DFT results

Calculations on Ta2W3 in I4/mmm with HSE yield a computed band gap of 0.00 eV.
With MACE-MPA-0 (machine-learned potential), we obtain for BaMn2Al2 in I4/mmm (remark: doubtful: it relaxed to a cell whose proportions differ from the given one's by over 8%) a lowest optical phonon at the zone centre (negative if imaginary) of 109.8 cm⁻¹.
With r²SCAN, we obtain for Pd4Sc3Ti in I4/mmm (-2% biaxial strain in the (001) plane) a volume of 17.2 Å³ per atom.
With HSE, we obtain for Ge4Si in R-3m (at 4.5 GPa) a volume of 21.1 Å³ per atom.
Calculations on Mg2S2Te3Zn3 in R3m (-3% uniaxial strain along [1-100]) with HSE yield a mean transverse strain of 0.913 %.
With PBE0, we obtain for Pb7S6Se2Sn in P2/m (+3% biaxial strain in the (100) plane) a computed smallest direct gap of 1.090 eV.
With GGA-PBEsol, we obtain for double perovskite Ba2O6SbY in Fm-3m (+4.5% shear strain between [110] and [001]) a computed band gap of 3.95 eV.
Calculations on FeAlO4 in I41md with PBEsol+DMFT yield a largest lasting moment of a d shell in the paramagnet of 2.826 μB and a largest instantaneous moment of a d shell of 3.092 μB.
With r²SCAN, we obtain for Ca4In3Rh in Pmm2 a volume of 28.4 Å³ per atom.
Calculations on AgGaHg2Te4 in I-42m (-0.75% biaxial strain in the (001) plane) with revPBE0 yield a computed band gap of 1.18 eV.
Calculations on PbTe in Pm-3m with r2SCAN+SOC yield a density of states within about 0.2 eV of the Fermi level of 0.646 states/eV per atom and a mean Fermi velocity of 5.147 10⁵ m/s.
Calculations on Mn2Sn2Tm in I4/mmm (on the lattice of TmMn2Ge2) with PBEsol+U+SOC yield a density of states within about 0.2 eV of the Fermi level of 0.992 states/eV per atom, a largest spin moment on one atom of 1.970 μB and a largest orbital moment on one atom, in size of 2.154 μB.
With HSE06+D3(BJ), we obtain for Ga2P2Se3Te3 in P2/m a computed band gap of 0.00 eV.
With GGA-PBEsol, we obtain for La3SeO3 in R-3 a formation energy of -3.08 eV per atom.
Calculations on CoFe14Mn in Cmmm (+0.5% uniaxial strain along [100]) with GGA-PBEsol yield a volume of 10.8 Å³ per atom.
Calculations on Ti5Pb3 in P63/mcm (-1.2% uniaxial strain along [0001]) with r²SCAN yield a density of states within about 0.4 eV of the Fermi level of 0.939 states/eV per atom, an energy relative to the unstrained cell of 1.872 meV/atom and a uniaxial stress, positive in tension of -2.217 GPa.
Calculations on CoNi2 in Cmcm with MACE-MPA-0 (machine-learned potential) yield a shear modulus (Hill average) of 112.0 GPa, a Young's modulus (Hill average) of 287.4 GPa, a Poisson's ratio (Hill average) of 0.283, a longitudinal speed of sound in a polycrystal of 6.451 km/s, a transverse speed of sound in a polycrystal of 3.546 km/s and an elastic Debye temperature of 529.8 K.
Calculations on Pd2Si in P63/mmc with GGA-PBEsol yield a density of states within about 0.2 eV of the Fermi level of 0.447 states/eV per atom.
Calculations on CCsN in Pmmn with r²SCAN yield a lowest optical phonon at the zone centre (negative if imaginary) of 26.26 cm⁻¹, a mean electronic relative permittivity of 2.072 and a long-wavelength refractive index (mean over directions) of 1.439.
Calculations on Cr2Si2Sm in I4/mmm with TASK (remark: doubtful) yield a net magnetic moment of 2.38 μB per atom.
Calculations on CaSe3V in Pnma with r2SCAN+rVV10 yield a formation energy of -1.31 eV per atom.
With GGA-PBEsol, we obtain for Pd4InSn2Sb in Pmm2 a lowest optical phonon at the zone centre (negative if imaginary) of 41.49 cm⁻¹.
With HSE, we obtain for Sr3NiN2O in P4/mmm a computed band gap of 2.53 eV.
With GGA-PBEsol, we obtain for BaO9Sr2Ti3 in P4/mmm (+1% biaxial strain in the (100) plane) a volume of 12.2 Å³ per atom.
Calculations on AsRhTh in F-43m (on the lattice of ThRhSb) with r²SCAN yield a mean distance to the nearest neighbour of 2.903 Å and a mean distance from the As site to its 4 nearest neighbours of 2.903 Å.
With GGA-PBEsol, we obtain for Ca3MgO16W4 in C2 a formation energy of -2.64 eV per atom.
With r²SCAN, we obtain for Al5Cu3Ru in I-4m2 a lattice constant a of 3.969 Å, a lattice constant c of 17.63 Å, a density of 5.102 g/cm³, a mean distance to the nearest neighbour of 2.426 Å, a shortest distance from Al to its first shell of neighbours of 2.402 Å and a longest distance from Al to its first shell of neighbours of 3.023 Å.
Calculations on N8Sc7Y in R-3m with r²SCAN yield a formation energy of -2.17 eV per atom.
With PBEsol+SOC, we obtain for Al5FeV2 in P-4m2 (remark: not the ground state) a net magnetic moment of 0.35 μB per atom.
With MACE-MPA-0 (machine-learned potential), we obtain for Nb3Si2Zr in Fmm2 a lowest optical phonon at the zone centre (negative if imaginary) of 113.0 cm⁻¹.
With GGA-PBEsol, we obtain for As2SSe3Sr in P1 (P1 order with 36% unlike pairs) an energy relative to the P1 order with 54% unlike pairs of 17.82 meV/atom.
With GGA-PBEsol, we obtain for Cu2HgSiSeS2Te in Cm a volume of 21.6 Å³ per atom.